- monoclinic Bi₂Sb₄Se₆Te₃ (No. 12), 2D slab, 2 layers thick: PET-OMat-S+D3(BJ) (machine-learned potential) cleavage energy Ecl 0.38 J m⁻²
- trigonal ordered InSe₀.₅S₀.₅ (No. 156), 2D slab, 1-layer slab: PET-MAD-S 1.6+D3(BJ) (machine-learned potential) cleavage energy Ecl 0.30 J m⁻²
- rhombohedral MoSTe (No. 160), 2D slab, 4 layers thick: PBE+D3(BJ) cleavage energy Ecl 0.85 J m⁻²
- WSeS (C2/m), sheet, 3 layers: PBE+D3(BJ) cleavage energy Ecl 0.58 J m⁻²
- 1T-stannic sulfide, 2D slab, 2 layers thick: LDA cleavage energy Ecl 0.17 J m⁻²
- trigonal SnSSe (No. 156), 2D slab, 2 layers thick: MACE-MPA-0+D3(BJ) (machine-learned potential) cleavage energy Ecl 0.37 J m⁻²
- rhombohedral InSbSeTe₂ (No. 160), 2D slab, 2 layers thick: LDA cleavage energy Ecl 0.29 J m⁻²
- rhombohedral BiSbSe₃ (No. 160), 2D slab, 1-layer slab: PET-OMAD-S+D3(BJ) (machine-learned potential) cleavage energy Ecl 0.67 J m⁻²
- gamma-GaSe (R3m), sheet, 1 layer: SevenNet-l3i5+D3(BJ) (machine-learned potential) cleavage energy Ecl 0.31 J m⁻²
- r-BN (R3m), sheet, 1 layer: r²SCAN+rVV10 cleavage energy Ecl 0.35 J m⁻²
- orthorhombic ordered GeS₀.₅Se₀.₅ (No. 26), 2D slab, 4 layers thick: rev-vdW-DF2 cleavage energy Ecl 0.52 J m⁻²